Calculated properties

HSE06//r2SCAN+rVV10 gives the removal of one surface atom as GaBr3(g) on initially bare GaN(10-10), after replacing 3.0 N per nm² by 3 Br each (0.99 nm² cell) (remark: not checked against measurements; a rebuilt layer, which a real surface needn't reach; an upper bound) a minimum removal energy over the sites sampled, any ligands coming from the surface of 1.83 eV. r2SCAN+rVV10 gives the reaction Ge-Se + CH3OH → Ge-OCH3 + H-Se of one molecule with one Ge-Se bond in amorphous-phase GeSe (one scissile bond of 2.36 Å selected for a low-lying transition state, with 4 Se around the target Ge and 2 Ge around the leaving Se, whose other bond is at 97° to it) (remark: barely checked against measurements; a learned potential made the glass; probably about 0.2 eV too low, to judge by coupled cluster on molecules; a higher saddle may lie on the way) an E(TS) − E(free molecule) − E(empty glass) of 0.50 eV and an activation barrier ΔE‡ referenced to the molecule's most stable precursor state at the bond of 1.27 eV. r2SCAN predicts that a threefold-coordinated C atom with one dangling bond and three Si neighbours, near the interface between Al2O3 and 4H-SiC(0001) (0.9 Å into the 4H-SiC from interface 2, the C face, (000-1), of 4H-SiC against Al2O3, total charge 0, reaction: C-H → bare C + H in a nearby bond) (remark: one path at one site in one model; may include a change elsewhere in the stack; only H's modes are counted; the same calculation in HSE06 missed its lab check) has a ZPE correction to the forward barrier (H) of -0.142 eV, a zero-point correction to the forward migration or reaction barrier for ²H of -0.100 eV, a zero-point correction to the reverse barrier with hydrogen of -0.138 eV, a ZPE correction to the reverse activation energy (D) of -0.098 eV, a ZPE(final state) − ZPE(initial state), H isotope of -0.004 eV and a reaction ZPE change, products minus reactants, with D of -0.003 eV. r2SCAN molecular dynamics predicts that the recoil ejection of Si from the surface of bare C54-TiSi2(001) (kick 25° from the outward normal at a random open azimuth to the Si atom, which has 4 Si-Ti and 3 Si-Si bonds to the surface and is outermost, 1.57 nm² cell at 0 K, one trajectory after a recoil of 8.072 eV) has a surface-normal KE of Si (t = 8.53 fs) of 6.24 eV, a surface-normal KE of Si (t = 16.09 fs) of 5.82 eV, a surface-normal KE of Si (t = 23.94 fs) of 5.29 eV, a surface-normal KE of Si (t = 32.19 fs) of 4.36 eV, a surface-normal KE of Si (t = 42.73 fs) of 3.11 eV and a surface-normal KE of Si (t = 54.36 fs) of 2.28 eV. HSE06 on r2SCAN geometries predicts that an O atom (bonded to 2 Ga and 1 Zn; 2.99 Å from the defect) at interstitial H (charge +1; as a hydroxyl; nearest metals Zn at 2.4 Å, Zn at 2.4 Å, Zn at 2.4 Å, Zn at 2.7 Å and Ga at 2.7 Å) in a-Ga-Zn-O (cation ratio Ga:Zn = 1:1) (remark: such values missed their lab check; a learned potential made the glass) has a ¹⁷O NMR quadrupolar coupling parameter C_Q of 3.29 MHz. r2SCAN + harmonic transition-state theory gives B_i diffusion in MoN in #62 (kick-out configuration with B in place of N at the energy minimum, transport along the fastest axis [001]) (remark: not checked against measurements; most of the impurity would be trapped at vacancies, so a measured diffusivity would be lower) a log₁₀ D (D in m²/s) at 100 °C of -22.4, a log₁₀ D (D in m²/s) at 400 °C of -15.2, a log₁₀ D (D in m²/s) at 800 °C of -11.9, an activation energy for diffusion from the Arrhenius slope at 400 °C of 1.19 eV and a log10 D_0 (D_0 in m²/s, T = 400 °C) of -6.2. optB86b-vdW on r2SCAN geometries predicts that Li replacing Al in AlMo3 in #223 (rich limits from the elemental reference phases or the onset of spontaneous vacancy formation, neglecting secondary compound phases) (remark: not checked against measurements) has a Li impurity formation energy in the Mo-rich limit, referenced to bulk Li of 1.06 eV and a Li impurity formation energy in the Al-rich limit, referenced to bulk Li of 1.97 eV. LC-ωPBE-D3(BJ)/SMD//B3LYP-D4 predicts that the aq. reaction producing Sn(OH)(OOH) + Sn(OH)2 from H2O2 + Sn(OH)(OSnOH) (pure water as a continuum only, non-dissociated solutes at 1 mol/L) (remark: checked against only a few measurements) has a reaction free energy at 25 °C of 0.8 kJ/mol. HSE06 on r2SCAN+rVV10 geometries predicts that polar orthorhombic (Pca21) HfO2 with Sr on 6.25% of the cation sites and Nb on 12.5% of the cation sites (fully relaxed, one Hf26Nb4Sr2O64 SQS, lowest unconstrained polarization switching pathway found for 32 f.u.) has a calculated band gap E_g (at the transition state) of 4.54 eV. PBEsol ΔSCF on r2SCAN+rVV10 geometries gives a C atom (bonded to 3 H and C; one of 3 alike) of intact adsorbed GaEt3 on F/a-Al2O3 at 7.2 F atoms nm⁻² (surface concentration Γ = 0.90 nm⁻²) (remark: its lab check passed, but had no case like this; one small patch, and a learned potential made the glass; the surface is metastable, as it has a lower form; a bond of the surface opens) a C 1s binding energy (referenced to the vacuum level of the adsorbate-free surface, calibrated to one measured line) of 290.76 eV. DD-r2SCAN predicts that a defect pair of N replacing O and Mg replacing Zr in monoclinic ZrO2 in #14 (energetically preferred configuration in each charge state) (remark: not checked against measurements) has a min eig(P_ij), elastic dipole tensor, q = +1, E_F − E_VBM = 0 (positive for expansion) of -3.4 eV, an elastic dipole P_mid (intermediate eigenvalue, positive for outward expansion of the crystal), charge +1, E_F = VBM of 3.6 eV and a P_1 in the +1 charge state for E_F = E_v (elastic dipole principal values ordered P_1 ≥ P_2 ≥ P_3, positive for dilatation of the crystal) of 8.8 eV. PW6B95-D3(BJ)//ωB97X-D3(BJ) gives the encounter complex in the gas-phase protolytic reaction of InCl3 with PH3 yielding In(PH2)Cl2 and HCl (S = 0) (remark: not checked against measurements) an enthalpy relative to the separated reactants at 298 K of -62.3 kJ/mol. HISS + transition-state theory with a kT/h prefactor predicts that a silicon dangling bond with two O back-bonds and one Si back-bond near the SiO2/Si(111) interface (1.4 Å into the amorphous SiO2 from interface 1, total charge 0, reaction: Si• + H2O → Si-OH + H) (remark: one path at one site in one model; the bonds that change differ from those named; the released atom ends up bonded, not free; an end point may not be fully relaxed; the path dips below its end; only one step of a longer route, starting from an intermediate; not checked against measurements) has a log10 of the backward rate constant in s⁻¹, including ZPE correction, at 125 °C of 4.6 and a log10 of the backward rate constant in s⁻¹, including ZPE correction, at 400 °C of 8.2. ωB97X-D3(BJ) gives the gas-phase ligand-exchange reaction Mo(CH2CHCH2)4 + BH3 → MoH(CH2CHCH2)3 + BH2CH2CHCH2 a reaction entropy ΔS_r (298 K, 1 bar) of 82.2 J/(mol K) and a zero-point energy correction to the reaction enthalpy of -5.4 kJ/mol. G0W0@ωB97X-D3(BJ)//ωB97X-D3(BJ) predicts that gaseous Sn(OH)(acac) (name: (acetylacetonato)(hydroxo)tin) (remark: not checked against measurements) has a vertical ionization energy from occupied level 14 (counted from the HOMO, degenerate levels as one) of 15.7 eV, a vertical ionization energy from occupied level 15 (counted from the HOMO, degenerate levels as one) of 15.8 eV, a vertical ionization energy from occupied level 16 (counted from the HOMO, degenerate levels as one) of 16.6 eV, a vertical ionization energy from occupied level 17 (counted from the HOMO, degenerate levels as one) of 16.9 eV, a vertical ionization energy from occupied level 18 (counted from the HOMO, degenerate levels as one) of 18.7 eV and a vertical ionization energy from occupied level 19 (counted from the HOMO, degenerate levels as one) of 19.7 eV. r2SCAN+rVV10//rev-vdW-DF2 predicts that the reaction Ni(tmeda)Cl2* → Ni(CH3N(CH2)CH2CH2N(CH3)CH3)Cl2* + H* on Al/Ni-terminated NiAl(110) precovered with 3.0 CH3CH(CH2)CH3 per nm² (1.64 nm² cell, tmeda: tetramethylethylenediamine) (remark: the same calculation in rev-vdW-DF2 missed its lab check on clean surfaces' barriers; the barrier may be far too high, as the path may not begin at the reactant's lowest pose; the barrier may be too low, as DFT didn't follow the whole path; may be bound too weakly, as this method favours another spin) has a forward activation barrier from the adsorbed reactant of 1.58 eV, a transition-state level on the energy profile, with the gas-phase reactant as zero of 0.71 eV and a TS energy shift, covered minus clean surface, gas-referenced of 0.85 eV. rev-vdW-DF2 on r2SCAN+rVV10 geometries gives a single In adatom on free-standing monolayer h-BN with one B monovacancy under 6% biaxial tensile strain (remark: not checked against measurements; leaving the opening costs more) a penetration barrier through the sheet from the landing site of 0.01 eV. HSE06 on r2SCAN geometries predicts that an In atom (bonded to 6 O at 2.10 to 2.37 Å) in In2O3 with an amorphous structure (quenched sample no. 5, free of defects) (remark: such values missed their lab check, which had only other elements; a learned potential made the glass; the sign means little, as η is near 1) has a C_Q(¹¹⁵In) of 201 MHz. HSE06 on r2SCAN+rVV10 geometries gives Cl-doped γ-InSe (space group R3m), 6.25% Cl on the Se sublattice, 1.1×10²¹ cm⁻³ (bulk layered crystal, neutral dopants (q = 0) in a periodic array, site coordinated by 3 In in the higher-z half of its layer, cell vectors fixed at the undoped r2SCAN+rVV10 lattice, no spin-orbit interaction) (remark: this method missed its lab check; the sampled k-points may miss some valleys) an optical bandgap increase of the undoped host with as many excess electrons in a homogeneous neutralizing background of 0.990 eV, an optical effective mass of the undoped host with the same number of electrons added in a jellium background of 0.381 m0 and an unscreened ω_p of the jellium-compensated pristine host at equal electron concentration of 1.96 eV. PBEsol on HSE06 geometries gives Ti replacing Ga in zinc-blende GaP in #216 (charge -1, spin 1, about Td symmetry, nucleus: P with 4 Ga at 2.35 to 2.36 Å, 5.97 Å from the atom with the most spin, mean of 12 alike) a net unpaired spin inside the atomic Voronoi polyhedron of 0.005 electrons. optB86b-vdW on r2SCAN geometries gives vacancy-assisted vanadium migration in NbB2 in #191 (replacing niobium, with a niobium-site vacancy as its partner) (remark: not checked against measurements; activation energies built on it missed their lab check) an in-plane migration barrier, (001) plane of 5.50 eV, an upper bound on the migration barrier for three-dimensional diffusion of 8.22 eV and a maximum saddle-point energy of the dopant-moving jumps, with the lowest dopant–vacancy pair as zero of 4.23 eV. r2SCAN predicts that F-43m SiGe containing 7.3×10²⁰ cm⁻³ of Zn_Ge defects (3.12% of Ge sites) (ordered alloy, periodically repeated neutral dopants, lattice constants fixed at the undoped r2SCAN values, no SOC) (remark: not checked against measurements) has a cell volume times rms matrix element of the dopant potential between valence states separated by 0.57 Å⁻¹ and lying 0.34 eV from the band edge of 140 eV Å³. r2SCAN on r2SCAN+rVV10 geometries gives a C atom (bonded to 3 C and Ru) of intact adsorbed Ru(EtCp)2 on Si0.5Ge0.5(100)-p(2×2) (clean, asymmetric-dimer model) (surface concentration Γ = 0.82 nm⁻²) (remark: one random arrangement of the alloy; partly dissociated, with a bond stretched by over 18%) a Bader charge on C in the ground state of -0.07 e. r2SCAN+rVV10 predicts that a shorted capacitor of polar (Pca21) Hf0.5Zr0.5O2 (001) between W(110) electrodes (8 cation planes thick, ordered alloy, bcc W strained to fit the film, abrupt single-domain model, polarization counted from cubic fluorite, with Hf in place of all the outermost cations at its top interface, polarized away from the top interface, at the interface that the polarization points toward) (remark: not checked against measurements) has a number of contacts per unit area between film O and electrode W atoms of 8.8 per nm², a minimum O(film)–W(electrode) interatomic distance d_min of 2.02 Å, a mean contact distance d(O_film–W_electrode) of 2.09 Å, a number of contacts per unit area between film Zr and electrode W atoms of 15.1 per nm², a minimum Zr(film)–W(electrode) interatomic distance d_min of 2.82 Å and a mean contact distance d(Zr_film–W_electrode) of 3.25 Å.